* InSb2O4Br (space group P4/mmm, tetragonal): HSE12 strong-absorption onset (α = 10 μm⁻¹) 3.850 eV, reflectivity R(λ = 589 nm) 17.46 %, n(589 nm) 2.435, k at 589 nm 0.000, n(193 nm) 3.011, k at 193 nm 1.886
* NiPS (space group P21/c, monoclinic), (0 1 0) face, 8.2 Å thick: DFT-PBEsol surface formation energy 0.64 J/m2
* Np2Ni2In intermetallic (space group P4/mbm, tetragonal), substitutional Sn impurity at the In site (Sn_In), 1/6 substitution: hybrid DFT (HSE06) (remark: not the ground state) D(E) averaged from about 0.4 eV below to about 0.4 eV above EF 0.529 states/eV per atom, spin polarization around the Fermi energy 14.75 %, total spin magnetic moment of the cell 47.36 μB, highest spin moment of any atom 3.555 μB
* Ni3W intermetallic (space group Pm-3m, cubic): DFT-PBEsol net spin moment 0.40 μB/atom
* ordered Sc0.875In0.125N (space group Pmmm, orthorhombic), substitutional Si impurity at the N site (Si_N) (site 2 of 5), 1/16 substitution: SCAN+rVV10 (remark: doubtful) total spin magnetic moment of the cell 0.375 μB, highest spin moment of any atom 0.076 μB
* lanthanum nickel copper silicide LaNiCuSi2 (space group I-4m2, tetragonal), (1 0 0) face, 8.2 Å thick: r2SCAN+SOC D(E) averaged from about 0.2 eV below to about 0.2 eV above EF 0.706 states/eV per atom
* MgAu5Al intermetallic (space group P4/mmm, tetragonal), substitutional Ag impurity at the Au site (Ag_Au) (12-fold site), 1/20 substitution: hybrid DFT (HSE06) substitutional energy 0.21 eV
* Ge4Si5C3 (space group P3m1, trigonal), neutral Si vacancy (V_Si) (site 4 of 5), calculated in a cell of 48 atoms: HSEsol D(E) averaged from about 0.4 eV below to about 0.4 eV above EF 0.100 states/eV per atom
* ordered K1.5Na1.5Bi (space group P3m1, trigonal), (11-20) face, 8.4 Å thick: DFT (r2SCAN) computed Eg 0.21 eV
* Hf5Co4Zn (space group P4/mmm): DFT-PBEsol elastic tensor component C13 121.8 GPa, elastic tensor component C33 183.2 GPa, elastic tensor component C44 55.34 GPa, highest spin moment of any atom 0.880 μB, Voigt-Reuss-Hill Poisson ratio ν_VRH 0.351, longitudinal wave velocity of the polycrystalline aggregate 4.173 km/s
* nickel germanide Ni5Ge (space group Cmmm, orthorhombic), (0 1 0) face, 5.2 Å thick: PBEsol+SOC computed Eg 0.00 eV
* Cs2BaCd2O4 (space group C2/m): DFT-PBEsol (remark: doubtful) mh* (harmonic average over directions) 1.956 m0